First-principles data

compound	symmetry	functional	result
KCd(CO3)F	P-6c2	r2SCAN shifted to the HSE06 gap	refractive index at long wavelengths 1.58; electronic permittivity 2.51; refractive index at 589 nm 1.60; birefringence at long wavelengths 0.113; birefringence at 589 nm 0.119; Abbe number 58
YbClF	P4/nmm, No. 129	r2SCAN shifted to the HSE06 gap with spin–orbit coupling	refractive index at long wavelengths 1.91; electronic permittivity 3.63; refractive index at 589 nm 1.98; birefringence at long wavelengths 0.095; birefringence at 589 nm 0.131; Abbe number 12
AlS	Pnnm, No. 58	r2SCAN shifted to the HSE06 gap	refractive index at long wavelengths 2.30; electronic permittivity 5.27; refractive index at 589 nm 2.44; birefringence at long wavelengths 0.032; birefringence at 589 nm 0.027; onset of direct absorption at 1 per μm 2.74 eV
Gd₃La₅O₁₂	P1, No. 1	r2SCAN shifted to the HSE06 gap	refractive index at long wavelengths 1.95; electronic permittivity 3.81; refractive index at 589 nm 1.99; birefringence at long wavelengths 0.003; birefringence at 589 nm 0.004; Abbe number 38
Ni₂SrP₃	P2₁/c, No. 14	r2SCAN shifted to the HSE06 gap	refractive index at long wavelengths 4.92; electronic permittivity 24.2; refractive index at 589 nm 2.93; birefringence at long wavelengths 0.833; birefringence at 589 nm 1.027; onset of direct absorption at 1 per μm 0.51 eV
Rb3CuSi4	Pmmn	r2SCAN shifted to the HSE06 gap	refractive index at long wavelengths 2.78; electronic permittivity 7.71; refractive index at 589 nm 3.36; birefringence at long wavelengths 0.652; birefringence at 589 nm 1.351; onset of direct absorption at 1 per μm 1.76 eV
CaSi6N8	Imm2	r2SCAN shifted to the HSE06 gap	refractive index at long wavelengths 2.02; electronic permittivity 4.07; refractive index at 589 nm 2.06; birefringence at long wavelengths 0.040; birefringence at 589 nm 0.045; Abbe number 37
TlK₃I₄	I4/mmm, No. 139	r2SCAN+rVV10 shifted to the HSE06 gap	refractive index at long wavelengths 1.90; electronic permittivity 3.61; refractive index at 589 nm 1.98; birefringence at long wavelengths 0.031; birefringence at 589 nm 0.050; Abbe number 15
CmH2At	R-3m	r2SCAN+rVV10 shifted to the HSE06 gap	refractive index at long wavelengths 2.49; electronic permittivity 6.22; refractive index at 589 nm 2.65; birefringence at long wavelengths 0.012; birefringence at 589 nm 0.037; onset of direct absorption at 1 per μm 3.00 eV
MnBeCa₂O₅	Cmc2₁, No. 36	r2SCAN+U shifted to the HSE06 gap	refractive index at long wavelengths 2.06; electronic permittivity 4.26; refractive index at 589 nm 2.14; birefringence at long wavelengths 0.162; birefringence at 589 nm 0.193; Abbe number 17
Li₂NaICl₆	P1, No. 1	r2SCAN+rVV10 shifted to the HSE06 gap	refractive index at long wavelengths 1.93; electronic permittivity 3.74; refractive index at 589 nm 2.04; birefringence at long wavelengths 0.521; birefringence at 589 nm 0.653; Abbe number 11
MnRb₂Br₄	P2₁/m, No. 11	r2SCAN+U+rVV10 shifted to the HSE06 gap	refractive index at long wavelengths 1.70; electronic permittivity 2.90; refractive index at 589 nm 1.73; birefringence at long wavelengths 0.015; birefringence at 589 nm 0.016; Abbe number 33
VO(HPO4)·4H2O	P-1	r2SCAN+U+rVV10 shifted to the HSE06 gap	refractive index at long wavelengths 1.62; electronic permittivity 2.62; refractive index at 589 nm 1.63; birefringence at long wavelengths 0.146; birefringence at 589 nm 0.156; Abbe number 56
NH₇ZnP₂O₈	P2₁/c, No. 14	r2SCAN+rVV10 shifted to the HSE06 gap	refractive index at long wavelengths 1.54; electronic permittivity 2.38; refractive index at 589 nm 1.55; birefringence at long wavelengths 0.036; birefringence at 589 nm 0.037; Abbe number 83
MnRb₂I₄	P2₁/m, No. 11	r2SCAN+U+rVV10 shifted to the HSE06 gap	refractive index at long wavelengths 1.83; electronic permittivity 3.34; refractive index at 589 nm 1.88; birefringence at long wavelengths 0.013; birefringence at 589 nm 0.012; Abbe number 23
WBaN₃	P1, No. 1	r2SCAN shifted to the HSE06 gap	refractive index at long wavelengths 2.52; electronic permittivity 6.35; refractive index at 589 nm 2.91; birefringence at long wavelengths 0.584; birefringence at 589 nm 1.165; onset of direct absorption at 1 per μm 2.47 eV
AlCuIrNb	F4̄3m, No. 216	r2SCAN shifted to the HSE06 gap	refractive index at long wavelengths 4.92; electronic permittivity 24.2; refractive index at 589 nm 6.01; onset of direct absorption at 1 per μm 1.57 eV; calculated onset above band gap 1.04 eV; onset of direct absorption at 10 per μm 1.58 eV
MgEuSi₂O₆	C2/c, No. 15	r2SCAN shifted to the HSE06 gap	refractive index at long wavelengths 1.70; electronic permittivity 2.88; refractive index at 589 nm 1.72; birefringence at long wavelengths 0.024; birefringence at 589 nm 0.025; Abbe number 45
CeZrV2O6	R3	r2SCAN+U shifted to the HSE06 gap	refractive index at long wavelengths 2.27; electronic permittivity 5.16; refractive index at 589 nm 2.32; birefringence at long wavelengths 0.032; birefringence at 589 nm 0.572; onset of direct absorption at 1 per μm 2.03 eV
C16H19NO4	P21	r2SCAN+rVV10 shifted to the HSE06 gap	refractive index at long wavelengths 1.70; electronic permittivity 2.88; refractive index at 589 nm 1.74; birefringence at long wavelengths 0.253; birefringence at 589 nm 0.303; Abbe number 20
TlIO2Cl2	Cmcm	r2SCAN+rVV10 shifted to the HSE06 gap	refractive index at long wavelengths 2.21; electronic permittivity 4.87; refractive index at 589 nm 2.42; birefringence at long wavelengths 0.735; birefringence at 589 nm 1.017; onset of direct absorption at 1 per μm 2.64 eV
MgTl₃Na₃Cl₈	R3̄m, No. 166	r2SCAN+rVV10 shifted to the HSE06 gap	refractive index at long wavelengths 1.81; electronic permittivity 3.29; refractive index at 589 nm 1.86; birefringence at long wavelengths 0.071; birefringence at 589 nm 0.077; Abbe number 26
rhombohedral BaCeO3	R-3c	r2SCAN shifted to the HSE06 gap	refractive index at long wavelengths 2.06; electronic permittivity 4.24; refractive index at 589 nm 2.12; birefringence at long wavelengths 0.038; birefringence at 589 nm 0.041; Abbe number 25
SrN₂Br₂	C2/m, No. 12	r2SCAN+rVV10 shifted to the HSE06 gap	refractive index at long wavelengths 1.59; electronic permittivity 2.52; refractive index at 589 nm 1.61; birefringence at long wavelengths 0.067; birefringence at 589 nm 0.069; Abbe number 41